gas-phase dissociative ionization e⁻ + ZrCl3(StBu) → ZrCl2(StBu) + Cl⁺ + 2 e⁻
functional: PBE0-D3(BJ)//ωB97X-D3(BJ)
remark: not checked against measurements
Eth (thermochemical, 0 K): 17.94 eV